Formula & Space group & Method & Remark & Net moment [μB/atom] \\
\hline
La2CdAs2P2 & C222 & r²SCAN & - & 0.00 \\
LiBiO$_{3}$ & Pccn & r²SCAN & - & 0.00 \\
Mg$_{2}$Sc$_{2}$Sn$_{2}$O$_{9}$ & P3c1 & HSE & - & 0.00 \\
CsPt2Zn3 & Cmcm & r²SCAN & - & 0.00 \\
CuTiSe$_{2}$ & P2$_{1}$/m & r²SCAN & - & 0.25 \\
KSbF6 & P42/mcm & r²SCAN & - & 0.00 \\
Hf$_{16}$Zr$_{7}$Ge$_{8}$MoO$_{64}$ & P$\bar{4}$2m & r²SCAN & the magnetic order is undecided & 0.02 \\
Li$_{7}$Co(O$_{2}$)$_{8}$ & C2/m & r2SCANh & the magnetic order is undecided & 0.00 \\